PET-OMAD-S (machine-learned potential) predicts that zinc-blende Si₀.₅Sn₀.₅ has a volume of 26.9 Å³/atom.
r2SCAN+D3(BJ) predicts that SnSSe in Pm has a volume of 24.7 Å³/atom.